Calculated properties

Ag2Li6B (Fm-3m, No. 225) by PBEsol => lowest optical phonon at the zone centre (negative if imaginary) 37.25 cm⁻¹
Al2GaInO6 (R-3, No. 148) by TASK => mean electron effective mass 0.39 m_e
Zn3HgS4 (P-43m, No. 215) by DD-r2SCANH => calculated band gap 2.76 eV
InHg2AgS4 (I-42m, No. 121), uniaxial [001] strain of +3%, laterally clamped by HSE06 => calculated smallest direct gap 0.893 eV, energy relative to the unstrained cell 4.885 meV/atom, uniaxial stress, positive in tension 2.037 GPa
orthorhombic tridymite (SiO2) (C2221) by LDA => calculated band gap 6.09 eV; vs expt.: SiO2 (amorphous): band gap = 9.1 eV
Pb2AlNaO6 (R3, No. 146) by r2SCAN+rVV10 => calculated smallest direct gap 1.080 eV
AgLi3Cl4 (I-42m, No. 121) by PBEsol => lowest optical phonon at the zone centre (negative if imaginary) 52.83 cm⁻¹, mean electronic relative permittivity 2.883, long-wavelength refractive index (mean over directions) 1.698, birefringence (extraordinary less ordinary index) -0.005
In5GaN2Bi4 (C2) by r2SCAN => volume 27.0 Å³/atom
VTe2 (P-3m1, No. 164), applied [1-100]–[0001] shear of +1.2% by LDA (remark: doubtful) => energy relative to the unstrained cell 0.234 meV/atom, shear stress 0.315 GPa
NbTaCaO6 (Cm, No. 8) by PBEsol => bulk modulus 102 GPa
SnInAg10 (C2/m, No. 12), +1.5% (001) biaxial strain by PET-OMat-S (machine-learned potential) => lowest optical phonon at the zone centre (negative if imaginary) 46.00 cm⁻¹
PtRu4Hf (F-43m, No. 216) by RPA@PBEsol (remark: doubtful: it includes the strain energy of another functional's geometry) => formation energy 0.04 eV/atom